{"compound": "C6H20Br2N2O2", "space_group": "P-1", "method": "HSE06", "calculated minimum vertical gap between the valence and conduction bands [eV]": 6.30, "calculated band gap with SOC [eV]": 6.21}
{"compound": "La₂Y₂Co", "space_group": "C2/m, monoclinic", "method": "r²SCAN", "Curie-Weiss temperature θCW [K]": 42}